Ti_Si substitution in amorphous HfO2 and amorphous SiO2 stacked between TiN(001) electrodes with 1.7 more O atoms per nm², 2.8 Å from the electrode's outer plane at interface 2 (with the amorphous SiO2), at a site bonded to 4 O, 8.6×10¹³ per cm²
functional: HSE06
remark: one site in one model; only its sign was checked against measurements
shift of the electron barrier (positive if the effective work function rises): 0.11 eV

Nb on Hf's site in a stack of amorphous HfO2 between TiN(001) electrodes, 2.1 Å from the electrode's outer plane at interface 1, at a site bonded to 1 N + 5 O, 8.6×10¹³ per cm²
functional: PBEsol
remark: one site in one model; only its sign was checked against measurements
shift of the electron barrier (positive if the effective work function rises): 0.07 eV

Ti on Zr's site in a stack of amorphous ZrO2 between TiN(001) electrodes with 5.2 more O per nm², 2.3 Å from the electrode's outer plane at interface 1, at a site bonded to 1 N + 6 O, 8.6×10¹³ per cm²
functional: HSE06
remark: one site in one model; includes a wider rearrangement of the stack; only its sign was checked against measurements
shift of the electron barrier (positive if the effective work function rises): 0.04 eV

interstitial hydrogen in a stack of amorphous Al2O3 sandwiched between Ru(0001) electrodes, 3.4 Å from the electrode's outer plane at interface 1, in the amorphous Al2O3, 10.5×10¹³ per cm²
functional: LAK
remark: one site in one model; only its sign was checked against measurements
shift of the electron barrier (positive if the effective work function rises): -1.02 eV